First-principles data

formula, case, theory, remark, result
the transition state for diffusion of B into the Ni-terminated δ-Ni2Si(100) surface, "axes b < a < c, 1.9 B atoms/nm², between its most stable site up to 2.15 Å deep and that 2.15 to 4.3 Å deep", rev-vdW-DF2, "a whole plane shifted sideways, so it may depend on the slab's size", vibrational frequency of B in the fixed host (lower of two modes across the path) 431 cm⁻¹; vibrational frequency of B in the fixed host (higher of two modes across the path) 799 cm⁻¹
single B atom inserted into amorphous W₂N, "in one cell, at the most stable site, with nearby atoms W 2.14, W 2.21, W 2.32, W 2.34, W 2.37, W 2.59, W 2.60 Å away", r²SCAN, a learned potential made the glass, vibrational frequency of B in the fixed host (lowest of three modes) 368 cm⁻¹; vibrational frequency of B in the fixed host (middle of three modes) 468 cm⁻¹; vibrational frequency of B in the fixed host (highest of three modes) 709 cm⁻¹
single B atom inserted into amorphous Ru₅₀Ta₅₀, "in one cell, at the highest saddle of the easiest endless path, with nearby atoms Ru 2.05, Ru 2.07, Ta 2.21, Ta 2.22, Ru 2.50, Ta 2.51, Ta 2.70 Å away", r²SCAN, "a learned potential made the glass; no mode is imaginary here, as the unstable one also moves the host", vibrational frequency of B in the fixed host (lowest of three modes) 231 cm⁻¹; vibrational frequency of B in the fixed host (middle of three modes) 661 cm⁻¹; vibrational frequency of B in the fixed host (highest of three modes) 681 cm⁻¹